When the (11-20) surface of Ga2NP (P3m1) (3.6 Å film) is calculated with vdW-DF2, the EA is 3.35 eV.